According to GGA-PBEsol, a Lu_{Mn} center in CrB-type manganese monoboride (12.5% Lu substitution) has a density of states within about 0.4 eV of the Fermi level of 0.612 states/eV per atom, a spin polarisation near the Fermi level of 18.14 %, a net spin moment of the cell of 9.879 μB and a largest spin moment on one atom of 1.605 μB. At the PET-OMat-S (machine-learned potential) level, the C3GeSi4 (010) surface (Pmn21) (slab thickness = 11.5 Å) shows a surface energy of 1.06 J/m2. According to r²SCAN, a neutral Te vacancy (site 1 of 5) in Ga7Te10 (R32) (34-atom cell) has a mean outward shift of the defect site's first shell of neighbours of -0.375 Å and a largest shift of a host atom of 0.399 Å. According to HISS, Ti2ZnN (P63/mmc) has a density of states within about 0.4 eV of the Fermi level of 0.321 states/eV per atom. According to GGA-PBEsol, As3Ga3InP (P1) (remark: doubtful: it relaxed to a cell whose proportions differ from the given one's by over 8%) has a volume of 23.3 Å³/atom. At the HSE12s+SOC level, a 2D sheet of ordered In0.875Ga0.125Se (Cm) (1 layer thick) shows a mean electron mass of 0.19 m_e. According to HSE, Co3Cu3S8 (R-3m) has a density of states within about 0.4 eV of the Fermi level of 0.297 states/eV per atom. Experimentally, undoped AgInS2 (chalcopyrite, I-42d) has a band gap of 1.9 eV. At the LDA level, vanadium substituting for silver in tetragonal silver indium sulfide (10% V substitution) (remark: doubtful: the moment doesn't fit the electron count, so bands are partly filled on this k-mesh) shows a theoretical widest gap near the Fermi level of 0.452 eV and a theoretical gap between filled and empty levels of 0.000 eV. At the r²SCAN level, a neutral V_{Pd} center in PdScZn4 (F-43m) (24-site supercell) shows a density of states within about 0.4 eV of the Fermi level of 0.517 states/eV per atom. According to HSE, a neutral Sn vacancy in Rh6SnSb (Fm-3m) (32-atom cell) has a density of states within about 0.4 eV of the Fermi level of 0.586 states/eV per atom. According to PBEsol+DMFT, GeO4V (I41md) has a largest lasting moment of a d shell in the paramagnet of 1.013 μB and a largest instantaneous moment of a d shell of 1.547 μB. According to r²SCAN, vanadium substituting for palladium (next to 5 Pd and 5 Ti) in Pd5Ti3 (P4/mmm) (substitution level 1/20) has a density of states within about 0.4 eV of the Fermi level of 0.650 states/eV per atom, a spin polarisation near the Fermi level of 3.60 %, a net spin moment of the cell of 4.117 μB and a largest spin moment on one atom of 2.283 μB.